First-principles data

Pt3Pd3Zn [P63/m, hexagonal] was studied in hybrid DFT (HSE06), where its DOS near E_F (about ±0.4 eV) equals 0.952 states/eV per atom. MgLaPdAg [R3m] was studied in optB88-vdW, where its DOS near E_F (about ±0.2 eV) equals 0.565 states/eV per atom and its avg. Fermi velocity v_F equals 5.082 10⁵ m/s. Within MACE-MPA-0 (machine-learned potential), a neutral vacant Pt site (Va_Pt) in VRuCoPt [Pmmm, orthorhombic] (32-atom cell, chemical potentials of the pure elements) is found to have an energy of formation of 3.07 eV. Within LAK, neutral H at an interstitial site (H_i) in MoSn2 [I4/mcm, tetragonal] (periodic cell with 24 atoms) is found to have a DOS near E_F (about ±0.4 eV) of 0.372 states/eV per atom. Within hybrid DFT (HSE06), a neutral vacant Ir site (Va_Ir) (site 3 of 3) in W2Mo2Ir3Pt [Pmm2, orthorhombic] (periodic cell with 32 atoms) is found to have a DOS near E_F (about ±0.4 eV) of 0.465 states/eV per atom. Nb4Ru8Li3In [Pm-3m, cubic] was studied in revTPSS, where its theoretical E_gap equals 0.00 eV. Substitutional W on the Ta site (W_Ta) in tantala (Ta2O5) [Pbam, orthorhombic] (doped with 12.5% tungsten) was studied in DFT (r2SCAN), where its lattice parameter along the a axis equals 5.631 Å, its lattice constant b equals 12.00 Å, its cell parameter along the c axis equals 3.573 Å, its mean distance between the dopant and its 5 nearest neighbours equals 1.885 Å and its per-atom volume change ΔV/V_0 equals -0.261 %. Within DFT (r2SCAN), a neutral Hf-on-Zr antisite (Hf_Zr) in HfZrRuRh [F-43m, cubic] (periodic cell with 32 atoms) is found to have an average outward relaxation of the first-neighbor shell around the defect of -0.018 Å and a max. displacement of host atoms of 0.028 Å.